Ga substituting for Si in atomic plane 3 of the interface between amorphous Ti$_{0.50}$(Si,Ge)0.50 and Si$_{0.5}$Ge$_{0.5}$ (site 1, coordinated by 3 Ge and 1 Si, sample 17) was studied in r2SCAN (VASP, relaxed, k points: 4), where its bulk-to-site segregation energy equals -0.273 eV, its ΔΦ$_{Bn}$ equals 0.519 eV and its volume expansion caused by the dopant equals -0.377 Å³.

P substituting for Si in plane 2 (site 1, 4 Si neighbors) at the a-Ti$_{0.33}$Si$_{0.67}$/Si interface, sample 1 was studied in PET-MAD (a learned potential, unrelaxed), where its bulk-to-site segregation energy equals -0.233 eV.

Within r2SCAN (VASP, relaxed, force limit: 0.01), sample 6 of the a-Ti$_{0.50}$(Si,Ge)0.50/Si$_{0.5}$Ge$_{0.5}$ contact stack with P in place of Si in the amorphous layer (site 9, coordination shell of 4 Ti, 1 Ge and 1 Si) is found to have a bulk-to-site segregation energy of -1.43 eV, a ΔΦ$_{Bn}$ of 0.015 eV and a volume expansion caused by the dopant of -0.715 Å³.

S for Ge in the film (site 7, with 4 Ti and 1 Ge as neighbours) at a contact of amorphous Ti0.50Ge0.50 on Ge, sample 2 was studied in r2SCAN (VASP, relaxed), where its bulk-to-site segregation energy equals -3.19 eV, its ΔΦ$_{Bn}$ equals -0.0139 eV and its volume expansion caused by the dopant equals -1.46 Å³.

the sulfur dopant replacing germanium at site 7 of plane 1, next to 3 Ti, 2 Ge and 1 Si atoms, in an amorphous Ti$_{0.50}$(Si,Ge)0.50 contact to Si$_{0.5}$Ge$_{0.5}$ (wide sample 3) was studied in r2SCAN (VASP, unrelaxed), where its bulk-to-site segregation energy equals -1.69 eV and its ΔΦ$_{Bn}$ equals -0.0753 eV.

Within HSE06 + SOC (our DFT code), Sb for Si in plane 3 (site 2, with 1 Ge and 3 Si as neighbours) at a contact of amorphous Ti0.33(Si,Ge)0.67 on Si0.5Ge0.5, sample 4 is found to have a bulk-to-site segregation energy of -0.561 eV and a ΔΦ$_{Bn}$ of -0.455 eV.

Within HSE06 + SOC, substitutional Se on Si site 2 (2 Ti and 3 Si neighbors) in layer 1 of the a-Ti$_{0.50}$Si$_{0.50}$/Si interface (sample 13) is found to have a bulk-to-site segregation energy of -1.52 eV and a ΔΦ$_{Bn}$ of -0.171 eV.

Within r2SCAN (VASP, relaxed), an amorphous Ti$_{0.50}$Si$_{0.50}$ contact on Si (sample 10) with Sn in place of the Si atom at site 1 in the film (adjacent to 1 Ti and 3 Si) is found to have a bulk-to-site segregation energy of -0.246 eV, a ΔΦ$_{Bn}$ of -0.0159 eV and a volume expansion caused by the dopant of 7.18 Å³.

Within r2SCAN (VASP, relaxed), P for Si in plane 3 (site 1, with 4 Si as neighbours) at a contact of amorphous Zr0.50Si0.50 on Si, sample 3 is found to have a bulk-to-site segregation energy of -0.387 eV, a ΔΦ$_{Bn}$ of -0.486 eV and a volume expansion caused by the dopant of 1.84 Å³.

Within r2SCAN (VASP, relaxed, spin orbit: False), substitutional In on Si site 3 (1 Hf and 4 Si neighbors) in layer 2 of the a-Hf$_{0.50}$Si$_{0.50}$/Si interface (sample 4) is found to have a bulk-to-site segregation energy of -0.985 eV, a ΔΦ$_{Bn}$ of 0.133 eV and a volume expansion caused by the dopant of 1.89 Å³.

an amorphous Ti$_{0.50}$Si$_{0.50}$ contact on Si (sample 15) with Ga in place of the Si atom at site 12 in the film (adjacent to 7 Ti and 2 Si) was studied in PET-MAD (a learned potential, unrelaxed), where its bulk-to-site segregation energy equals -0.349 eV.

Se substituting for Si in plane 2 (site 1, 4 Si neighbors) at the a-Co$_{0.50}$Si$_{0.50}$/Si interface, sample 2 was studied in r2SCAN (our DFT code, on VASP's structure), where its bulk-to-site segregation energy equals -1.49 eV and its ΔΦ$_{Bn}$ equals -0.589 eV.